Calculated properties

[HSE06 ΔSCF on r2SCAN+rVV10 geometries] pristine (0001) facet of β-phase Si3N4, C atom (bonded to 3 H and C; one of 2 alike) of intact adsorbed AlMe2(OiPr), adsorbed at a surface density of 0.67 × 10¹⁴ per cm² (remark: not checked against measurements; the surface is metastable, as it has a lower form; at best metastable, as a reacted form is lower): core-level C 1s binding-energy shift (relative to C bonded to 3 H and C in gaseous AlMe2(OiPr)) = 0.78 eV
[PBEsol ΔSCF on r2SCAN+rVV10 geometries] aminated monoclinic HfO2(001) slab with 3.8 NH2 and 3.8 OH per nm², both in bridge sites, C atom (in C5H7O2; bonded to 3 H and C; one of 2 alike) of reacted acetylacetone (enol) (split into C5H7O2 (on Hf) and H (on N)), adsorbed at a surface density of 0.95 × 10¹⁴ per cm² (remark: not checked against measurements; the surface is metastable, as it has a lower form; other products may be lower): core-level C 1s binding-energy shift (relative to C bonded to 3 H and C in gaseous Hacac, a mean over 2 such atoms) = -1.11 eV
[HSE06 ΔSCF on r2SCAN+rVV10 geometries] hydroxylated α-Al2O3(0001) surface with 15.3 bridging OH groups per nm², C atom (in C9H24HfN3; bonded to 3 H and N; one of 3 alike) of the adsorbed product of the step O-H* + Hf(NEtMe)4 → O-Hf(NEtMe)3* + HNEtMe, adsorbed at a surface density of 0.73 × 10¹⁴ per cm² (remark: not checked against measurements; the product may have lower forms): core-level C 1s binding-energy shift (relative to C bonded to 3 H and N in gaseous Hf(NEtMe)4, a mean over 4 such atoms) = -1.51 eV
[r2SCAN ΔSCF] C (space group Fd-3m), Pt on C's site, charge +2, atom: C with 3 C at 1.50 to 1.51 Å and 1 Pt at 1.85 Å, 1.9 Å from the defect (remark: such values missed their lab check; one k-point can split like atoms by about 0.3 eV; less sure, as charge may have moved towards the hole): core-level C 1s binding-energy shift (relative to the perfect crystal) = 1.73 eV, final-state (screening) part of the C 1s shift (relative to the perfect crystal) = -0.53 eV